Computed values

Crystal; Space group; Case; Functional; Remark; Result
BaHBr2; Pm; -; PBEsol; -; average volume per atom 29.2 Å³ per atom
Ag3Mg4Pd2; P-3m1, trigonal; (10-10) surface plane, 11.7 Å film; AM05; doubtful: it includes the strain energy of another functional's geometry; specific surface energy 1.37 J/m²
CaMgSi2P4; I-4; (100) surface, 9.5 Å film; PBEsol; -; specific surface energy 0.87 J/m²
ordered Ti5Ge1.5Si1.5; P-62m, hexagonal; Ni_Si defect, 1 in 6; r2SCAN; -; energy of substitution 1.77 eV
BiMg5; R32, rhombohedral; (10-10) surface plane, 6.4 Å film; PBEsol; -; work function 3.48 eV
TeY5; P4/mmm, tetragonal; (1 1 0) surface plane, 8.0 Å film; r2SCAN; -; specific surface energy 0.89 J/m²
Cd3Hg2S5; Imm2; (010) surface, 10.3 Å film; r2SCAN; -; computed energy band gap 1.58 eV
Ag8Au; I4/mmm, tetragonal; (1 0 0) surface plane, 4.3 Å film; HSE06; doubtful; density of states N(E) averaged over approximately E_F ± 0.2 eV 0.240 states/eV per atom